Computed values

When a-Sc₀.₇Ga₀.₃O₁.₅ on InGaAs₂ is calculated with r2SCAN with hybrid band edges (remark: a learned potential made the glass; this method failed its lab check), the conduction-band offset (Sc₀.₇Ga₀.₃O₁.₅ minus InGaAs₂) is 2.447 eV and the valence-band offset (InGaAs₂ minus Sc₀.₇Ga₀.₃O₁.₅) is 2.742 eV. When c-BN(001) covered by MoSi₂ is calculated with r2SCAN with HSE06 band edges (remark: this method failed its lab check), the E_c − E_F at the interface is 2.97 eV and the E_F − E_v at the interface is 2.81 eV. When GaN(0001̄) covered by NbGa₃ is calculated with r2SCAN with HSE06 band edges (remark: this method failed its lab check), the E_c − E_F at the interface is 0.15 eV and the E_F − E_v at the interface is 3.00 eV. When Si(100) covered by Y₃Si₅, with Sb segregation is calculated with r2SCAN with HSE06 band edges (remark: this method failed its lab check), the E_c − E_F at the interface is 0.50 eV and the E_F − E_v at the interface is 0.62 eV. We ran r2SCAN+rVV10 with HSE06 band edges on the Mo₃B₂(201)/cubic C(110) interface (remark: this method failed a lab check: a barrier's change between two metals on one substrate) and found that its E_c − E_F at the interface is 4.28 eV and its E_F − E_v at the interface is 1.03 eV. When the PtSb(101̄0)/Bi₂TeO₆(110) interface is calculated with r2SCAN+rVV10 with HSE06 band edges (remark: this method failed a lab check: a barrier's change between two metals on one substrate), the E_c − E_F at the interface is 0.43 eV and the E_F − E_v at the interface is 2.54 eV. We ran r2SCAN with HSE06 band edges on GaN(0001) covered by V₂H (remark: this method failed its lab check) and found that its E_c − E_F at the interface is 0.97 eV and its E_F − E_v at the interface is 2.18 eV. We ran r2SCAN with HSE06 band edges on 6H-SiC(0001) covered by Ag₃Sn (remark: this method failed its lab check) and found that its E_c − E_F at the interface is 1.14 eV and its E_F − E_v at the interface is 1.77 eV. We ran r2SCAN with HSE06 band edges on Si(110) covered by Sc₃CoC₄ (remark: this method failed its lab check) and found that its E_c − E_F at the interface is 0.41 eV and its E_F − E_v at the interface is 0.71 eV. When Be on H-terminated diamond(001) is calculated with r2SCAN with HSE06 band edges (remark: this method failed its lab check), the E_c − E_F at the interface is 4.93 eV and the E_F − E_v at the interface is 0.36 eV. We ran r2SCAN with HSE06 band edges on β-Ga₂O₃(001) covered by ReB₂ (remark: this method failed its lab check) and found that its E_c − E_F at the interface is 0.30 eV and its E_F − E_v at the interface is 3.88 eV. When Re(0001) on Mg2SiO4(100) (olivine structure) is calculated with r2SCAN+rVV10 with HSE06 band edges, the E_c − E_F at the interface is 3.12 eV.